Simulation summary

* monoclinic HfO2, substitutional ruthenium on the hafnium site (Ru_Hf), charge +2, spin 1, about C1 symmetry, nucleus: O with 1 Ru at 2.03 Å and 3 Hf at 2.22 to 2.35 Å, 2.03 Å from the atom with the most spin: r2SCAN on HSE06 geometries (remark: in a test radical the isotropic part was over 25% off the all-electron value) isotropic ¹⁷O hyperfine coupling a -8.04 MHz, axial ¹⁷O hyperfine coupling b (A∥ = a + 2b) 5.12 MHz
* gaseous Zn(SMe)2, name: bis(methanethiolato)zinc: binary-encounter-Bethe (BEB) theory on Hartree-Fock orbitals with an ωB97M-V threshold (remark: not checked against measurements) electron-impact ionization rate coefficient (Maxwellian electrons, kT = 2 eV) 8e-16 m³/s, electron-impact ionization rate coefficient (Maxwellian electrons, kT = 3 eV) 5.3e-15 m³/s, electron-impact ionization rate coefficient (Maxwellian electrons, kT = 5 eV) 2.9e-14 m³/s, electron-impact ionization rate coefficient (Maxwellian electrons, kT = 10 eV) 1.3e-13 m³/s
* NH2NH adsorbed on Ru(0001) precovered with 1.9 (EtCp) per nm², 1.59 nm² cell: optB88-vdW//rev-vdW-DF2 (remark: the same calculation in rev-vdW-DF2 missed its lab check on clean surfaces) formation energy (against NH3(g) and H2(g)) 0.46 eV
* MgO (space group Fm-3m), Sb on Mg's site, charge +1, no free-carrier scattering, 1e20 defects/cm³: HSE06 (partly with r2SCAN force constants) + T-matrix and Boltzmann transport (remark: the same calculation in r2SCAN missed its lab check on dopants that give free carriers; the defect's scattering is probably a little low) reduction of the lattice thermal conductivity at 300 K 34 %, added thermal resistivity at 300 K 9.3 m K/kW
* Sb(SiMe3)3 adsorbed on bare Cu(111), undissociated, 0.67 molecules/nm²: rev-vdW-DF2 shortest bond from adsorbate Sb to surface Cu 2.92 Å
* gas-phase reaction BHF2 → BHF + F: r2SCAN-D4//PBE0-D3(BJ) (remark: not checked against measurements) bond dissociation enthalpy at 298 K 705.0 kJ/mol
* zinc-blende GaSb (space group F-43m), In on Ga's site, neutral: PBEsol (partly with r2SCAN force constants) + T-matrix and Boltzmann transport (remark: the same calculation in r2SCAN missed its lab check; the host's gap nearly or wholly closes in this functional) lattice thermal conductivity at 300 K (1e17 defects/cm³) 29.9 W/(m K), lattice thermal conductivity at 300 K (1e18 defects/cm³) 29.7 W/(m K), lattice thermal conductivity at 300 K (1e19 defects/cm³) 28.1 W/(m K), lattice thermal conductivity at 300 K (1e20 defects/cm³) 21.2 W/(m K), lattice thermal conductivity at 300 K (1e21 defects/cm³) 11.9 W/(m K)
* Si(100)-(2×1):H (one H on each dimer atom) with 5.1 H per nm² replaced by F, 1.18 nm² supercell: r2SCAN+rVV10 mean Bader charge before the modification (surface Si bonded to 1 F of the added atoms) 0.68 e, mean Bader charge after the modification (surface Si bonded to 1 F of the added atoms) 0.87 e, mean length of the intact back bonds to Si before the modification (surface Si bonded to 1 F of the added atoms) 2.373 Å, mean length of the intact back bonds to Si after the modification (surface Si bonded to 1 F of the added atoms) 2.376 Å
* a free-standing (-111) film of 6 cation layers cut from monoclinic (P21/c) ZrO2, bare, doped with 1 Sr for Zr and 1 O vacancy per 44 Å² cell, dopants in the second cation layer: r2SCAN+rVV10 (remark: this method missed its lab check) segregation energy from the film's middle (negative if favorable) -0.333 eV per Sr
* a-C:H with 36 at.% H (modeled as C96H54), one CO2 molecule, closest guest–host pair O···H at 1.90 Å, in one cell's bottleneck centred 1.79 Å from the nearest atom of the glass without the guest: PBE0-D3(BJ) on r2SCAN+rVV10 geometries (remark: not checked against measurements; the glass is a bond-switching model; for the intact gas, which may also react with the glass) barrier to permeation (highest point of the easiest path through the glass, relative to the free gas) 1.18 eV, barrier to diffusion (highest point of the easiest path through the glass, relative to the lowest site) 1.60 eV
* Ir thermal ALD on Ir(111) with IrF6 as the precursor and CH3OH as the co-reactant, doses: 10 Pa for 2 s then 100 Pa for 10 s, with 5 s purges: a mean-field microkinetic model on RPBE//rev-vdW-DF2 (worse than guessing on published processes) (remark: this model missed its lab check; no growth of Ir; that may be false, as this functional puts deposition too far uphill) net Ir growth per cycle (100 °C) 0.00 atoms/nm², net Ir growth per cycle (200 °C) 0.00 atoms/nm², net Ir growth per cycle (300 °C) -0.030 atoms/nm²
* amorphous In-Zn oxide (In:Zn = 1:1), O atom (bonded to 4 In at 2.06 to 2.28 Å), defect-free, quenched sample 2: r2SCAN meta-GGA (remark: such values missed their lab check; a learned potential made the glass) quadrupole coupling C_Q of ¹⁷O 1.57 MHz, field-gradient asymmetry η 0.87